DFT results

When Nd-doped orthorhombic Pbcn HfO2 with 6.25% of cation sites doped and charge-compensating O vacancies on 1.56% of O sites (clamped to the polar phase's (111) plane at +2% biaxial strain, in its own lowest orientation, one quasi-random Hf30Nd2O63 cell) is calculated with HSE06 on r2SCAN+rVV10 geometries (remark: not checked against measurements; 4f levels left out), the HOMO offset relative to the polar Pca2_1 film, with levels aligned at the anions is -0.18 eV and the E_CBM − E_CBM(polar Pca21 film), aligned at the anions is -0.18 eV. When P21/c-ZrO2 (clamped to the polar phase's (101) plane at +2% biaxial strain, in its own lowest orientation) is calculated with HSE06 on r2SCAN+rVV10 geometries (remark: not checked against measurements), the HOMO offset relative to the polar Pca2_1 film, with levels aligned at the anions is -0.21 eV and the E_CBM − E_CBM(polar Pca21 film), aligned at the anions is -0.07 eV. We ran HSE06 on r2SCAN+rVV10 geometries on tetragonal (P42/nmc) Hf0.5Zr0.5O2 with Y on 12.5% of the cation sites and compensating vacancies on 3.12% of the O sites (clamped to the polar phase's (111) plane at -2% biaxial strain, in its own lowest orientation, one quasi-random Hf14Zr14Y4O62 cell) (remark: not checked against measurements) and found that its HOMO offset relative to the polar Pca2_1 film, with levels aligned at the anions is -0.10 eV and its E_CBM − E_CBM(polar Pca21 film), aligned at the anions is 0.21 eV. When t-phase Hf0.5Zr0.5O2 (P42/nmc) with 6.25% Mg (cation-site basis) and 3.12% compensating O vacancies (O-site basis) (clamped to the polar phase's (111) plane at +2% biaxial strain, in its own lowest orientation, one quasi-random Hf15Zr15Mg2O62 cell) is calculated with HSE06 on r2SCAN+rVV10 geometries (remark: not checked against measurements; the tetragonal cell is distorted, and is tetragonal only on average), the HOMO offset relative to the polar Pca2_1 film, with levels aligned at the anions is -0.06 eV and the E_CBM − E_CBM(polar Pca21 film), aligned at the anions is 0.16 eV. When tetragonal (P42/nmc) Hf0.5Zr0.5O2 with uncompensated vacancies on 1.56% of the O sites (clamped to the polar phase's (001) plane at 0% biaxial strain, in its own lowest orientation, one quasi-random Hf16Zr16O63 cell) is calculated with HSE06 on r2SCAN+rVV10 geometries (remark: not checked against measurements), the HOMO offset relative to the polar Pca2_1 film, with levels aligned at the anions is 0.23 eV and the E_CBM − E_CBM(polar Pca21 film), aligned at the anions is 0.12 eV.